Calculated properties

1. LaIr2GeAs [P4/nmm]: DFT-r2SCAN germanium 4s occupation number per atom 1.4, band center ε_4s − EF of occupied Ge states -9.51 eV, germanium 4p occupation number per atom 2.8, band center ε_4p − EF of occupied Ge states -3.98 eV, arsenic 4s occupation number per atom 1.5, band center ε_4s − EF of occupied As states -12.12 eV
2. Ta4CrSi3 [I4/mcm]: DFT-r2SCAN tantalum 5d occupation number per atom 4.2, band center ε_5d − EF of occupied Ta states -2.78 eV, chromium 3d occupation number per atom 5.1, band center ε_3d − EF of occupied Cr states -2.39 eV, silicon 3p occupation number per atom 2.9, band center ε_3p − EF of occupied Si states -4.18 eV
3. TaCoRhPd [Pmmm]: DFT-r2SCAN palladium 4d occupation number per atom 9.1, band center ε_4d − EF of occupied Pd states -4.19 eV
4. SrCu2AlSi [Imm2]: DFT-r2SCAN copper 3d occupation number per atom 9.8, band center ε_3d − EF of occupied Cu states -3.12 eV, aluminum 3p occupation number per atom 2.5, band center ε_3p − EF of occupied Al states -3.09 eV, silicon 3p occupation number per atom 3.5, band center ε_3p − EF of occupied Si states -2.83 eV
5. Ca2CoPt3Si4 [P-4m2]: DFT-r2SCAN cobalt 3d occupation number per atom 8.0, band center ε_3d − EF of occupied Co states -1.93 eV, platinum 5d occupation number per atom 9.0, band center ε_5d − EF of occupied Pt states -4.54 eV, silicon 3p occupation number per atom 3.1, band center ε_3p − EF of occupied Si states -3.93 eV
6. La3IrPt2Sn3 [P-62m]: DFT-r2SCAN platinum 5d occupation number per atom 8.9, band center ε_5d − EF of occupied Pt states -3.35 eV, tin 5s occupation number per atom 1.3, band center ε_5s − EF of occupied Sn states -7.53 eV, tin 5p occupation number per atom 2.7, band center ε_5p − EF of occupied Sn states -2.75 eV
7. CsTlB2I8 [R-3]: r2SCAN+rVV10 cesium 5p occupation number per atom 6.0, normalized first moment of the occupied Cs 5p projected density of states about the VBM -7.34 eV, thallium 6s occupation number per atom 2.0, normalized first moment of the occupied Tl 6s projected density of states about the VBM -4.03 eV, thallium 6p occupation number per atom 0.9, boron 2p occupation number per atom 2.3
8. BaY2Ge3O10 [P21/m]: DFT-r2SCAN barium 5p occupation number per atom 5.9, normalized first moment of the occupied Ba 5p projected density of states about the VBM -10.10 eV, yttrium 4d occupation number per atom 1.1, normalized first moment of the occupied Y 4d projected density of states about the VBM -2.38 eV, germanium 4s occupation number per atom 0.5, normalized first moment of the occupied Ge 4s projected density of states about the VBM -6.64 eV
9. La3MoO7 [Pmn21]: r2SCAN+U oxygen 2p occupation number per atom 4.8, normalized first moment of the occupied O 2p projected density of states about the VBM -3.27 eV
10. HfSnF6 [P2/c]: r2SCAN+rVV10 fluorine 2p occupation number per atom 5.6, normalized first moment of the occupied F 2p projected density of states about the VBM -4.04 eV
11. Hf5Ru6Zn [Immm]: DFT-r2SCAN hafnium 5d occupation number per atom 2.9, band center ε_5d − EF of occupied Hf states -2.64 eV, ruthenium 4d occupation number per atom 7.5, band center ε_4d − EF of occupied Ru states -2.25 eV, zinc 3d occupation number per atom 10, band center ε_3d − EF of occupied Zn states -6.68 eV
12. C10H10N2 [P21]: r2SCAN+rVV10 carbon 2p occupation number per atom 2.8, normalized first moment of the occupied C 2p projected density of states about the VBM -5.50 eV, hydrogen 1s occupation number per atom 0.7, normalized first moment of the occupied H 1s projected density of states about the VBM -6.02 eV, nitrogen 2p occupation number per atom 3.4, normalized first moment of the occupied N 2p projected density of states about the VBM -4.33 eV
13. K7CaLu2B15O30 [R32]: DFT-r2SCAN boron 2p occupation number per atom 1.1, normalized first moment of the occupied B 2p projected density of states about the VBM -4.68 eV, oxygen 2p occupation number per atom 5.0, normalized first moment of the occupied O 2p projected density of states about the VBM -2.66 eV
14. BaH2P2O6·2H2O [C2221]: DFT-r2SCAN oxygen 2p occupation number per atom 5.0, normalized first moment of the occupied O 2p projected density of states about the VBM -3.27 eV
15. C14H18N4O2 [P-1]: r2SCAN+rVV10 carbon 2p occupation number per atom 2.8, normalized first moment of the occupied C 2p projected density of states about the VBM -4.93 eV, hydrogen 1s occupation number per atom 0.6, normalized first moment of the occupied H 1s projected density of states about the VBM -6.16 eV, oxygen 2p occupation number per atom 5.1, normalized first moment of the occupied O 2p projected density of states about the VBM -3.58 eV
16. Zn2InGa5 [Immm]: DFT-r2SCAN gallium 4s occupation number per atom 1.3, band center ε_4s − EF of occupied Ga states -5.90 eV, gallium 4p occupation number per atom 2.2, band center ε_4p − EF of occupied Ga states -4.18 eV
17. Sc8Ge3AsTe4 [R-3m]: DFT-r2SCAN arsenic 4s occupation number per atom 1.6, band center ε_4s − EF of occupied As states -11.29 eV, arsenic 4p occupation number per atom 4.1, band center ε_4p − EF of occupied As states -3.15 eV, tellurium 5s occupation number per atom 1.7, band center ε_5s − EF of occupied Te states -12.17 eV
18. MgGa2Ge2 [P-3m1]: DFT-r2SCAN germanium 4p occupation number per atom 3.3, band center ε_4p − EF of occupied Ge states -3.24 eV
19. Sc7Sb [Fm-3m]: DFT-r2SCAN scandium 3d occupation number per atom 1.9, band center ε_3d − EF of occupied Sc states -0.96 eV, antimony 5s occupation number per atom 1.6, band center ε_5s − EF of occupied Sb states -10.01 eV, antimony 5p occupation number per atom 4.0, band center ε_5p − EF of occupied Sb states -3.43 eV
20. Pd6Au3Te [P21/m]: DFT-r2SCAN palladium 4d occupation number per atom 9.4, band center ε_4d − EF of occupied Pd states -2.44 eV, gold 5d occupation number per atom 9.7, band center ε_5d − EF of occupied Au states -3.96 eV, tellurium 5s occupation number per atom 1.7, band center ε_5s − EF of occupied Te states -12.49 eV
21. KBa2ReO6 [P21/c]: DFT-r2SCAN oxygen 2p occupation number per atom 5.1, normalized first moment of the occupied O 2p projected density of states about the VBM -1.81 eV
22. V6WMn2 [C2/m]: DFT-r2SCAN vanadium 3d occupation number per atom 4.0, band center ε_3d − EF of occupied V states -1.62 eV, tungsten 5d occupation number per atom 5.1, band center ε_5d − EF of occupied W states -2.79 eV, manganese 3d occupation number per atom 6.0, band center ε_3d − EF of occupied Mn states -1.92 eV
23. SrCaGa4O8 [Imm2]: DFT-r2SCAN gallium 4s occupation number per atom 0.5, normalized first moment of the occupied Ga 4s projected density of states about the VBM -4.98 eV, gallium 4p occupation number per atom 0.8, normalized first moment of the occupied Ga 4p projected density of states about the VBM -2.90 eV, oxygen 2p occupation number per atom 5.1, normalized first moment of the occupied O 2p projected density of states about the VBM -1.64 eV
24. Ni4Zn3Ga [Pmma]: DFT-r2SCAN gallium 4p occupation number per atom 3.0, band center ε_4p − EF of occupied Ga states -4.36 eV